DFT results

beta-Si3N4 in P63/m, Zr on Si's site by HSE => transition level ε(0/−) measured from the VBM 4.48 eV, transition level ε(0/−) measured down from the CBM 1.29 eV
As₂SeS₂ in P2₁/c, No. 14, sulfur antisite on the selenium site (S_Se), in the growth that favours it most by r2SCAN+rVV10 with HSE06 band edges => defect formation energy with EF halfway between the VBM and CBM 0.05 eV
scandium ruthenium carbide Sc₃RuC₄ in Immm, No. 71, neutral ruthenium vacancy defect (Vac_Ru), Ru-rich by r²SCAN => formation energy E_f 1.85 eV
delafossite LaCuO₂ in R-3m, No. 166, substitutional magnesium impurity at the lanthanum site (Mg_La) by r2SCAN with HSE06 band edges (remark: further charges may be stable) => unpaired electron number in the q = 0 state 1, unpaired electron number in the q = -1 state 0.00
gamma-Mo₄O₁₁ in Pnma, No. 62, (0 1 1) surface plane, a half layer of O termination above MoO by r²SCAN => mean tensile surface stress (τ11 + τ22)/2 0.7 N/m
LaAs2 in P21/c, (10-2) surface, ending in As over LaAs by r2SCAN+rVV10 => surface energy σ 0.77 J m⁻²
AlN (aluminum nitride), interstitial chromium (Crᵢ) by HSE => transition level ε(3+/2+) measured from the VBM 1.78 eV, transition level ε(3+/2+) measured down from the CBM 3.82 eV, transition level ε(2+/+) measured from the VBM 2.87 eV, transition level ε(2+/+) measured down from the CBM 2.73 eV, transition level ε(+/0) measured from the VBM 4.45 eV, transition level ε(+/0) measured down from the CBM 1.15 eV
wolframite-type manganese tungstate, (0 1 0) surface plane, 2 O termination above Mn, from the bulk band edges by r2SCAN+U => electron affinity (EA) 3.38 eV
2H-CuAlO2 in P63/mmc, Mg on Cu's site by r2SCAN with HSE06 band edges => transition level ε(+/0) measured from the VBM 2.58 eV, transition level ε(+/0) measured down from the CBM 0.91 eV, transition level ε(0/−) measured from the VBM 3.23 eV, transition level ε(0/−) measured down from the CBM 0.26 eV
V3PN in Cmcm by r²SCAN => V/N 11.0 Å^3/atom
MnCu₃ intermetallic in I4/mmm, No. 139, (1 1 2) surface plane, MnCu₃ termination above MnCu₃ by r²SCAN => mean tensile surface stress (τ11 + τ22)/2 1.6 N/m
titanium dioxide-II in Pbcn, No. 60, titanium self-interstitial (Tiᵢ) by HSE (remark: further charges may be stable) => transition level ε(4+/3+) measured from the VBM 3.15 eV, transition level ε(4+/3+) measured down from the CBM 1.04 eV, transition level ε(3+/2+) measured from the VBM 3.36 eV, transition level ε(3+/2+) measured down from the CBM 0.83 eV, transition level ε(2+/+) measured from the VBM 3.57 eV, transition level ε(2+/+) measured down from the CBM 0.62 eV
titanium rhodium boride Ti₂Rh₆B in Fm-3m, No. 225, (1 1 1) surface plane, TiRh₃ termination above B by r²SCAN => perpendicular relaxation of the outermost titanium atoms away from the slab's central plane -0.17 Å, perpendicular relaxation of the outermost rhodium atoms away from the slab's central plane -0.05 Å
orthorhombic calcium silicon nitride, substitutional aluminum impurity at the silicon site (Al_Si), site 8c at 0.18 0.23 0.44, in the growth that favours it most by r2SCAN with HSE06 band edges (remark: further charges may be stable) => defect formation energy with EF halfway between the VBM and CBM 0.47 eV
LaMn2Si2B in P4/mmm, (001) surface, ending in half a plane of La over Si by r²SCAN => work function Φ 2.12 eV
Cu₂ZnSiTe₃S in Cm, No. 8, substitutional fluorine impurity at the tellurium site (F_Te), site 2a at 0.62 0 0.21 by r2SCAN with HSE06 band edges => transition level ε(+/0) measured from the VBM 1.08 eV, transition level ε(+/0) measured down from the CBM 0.02 eV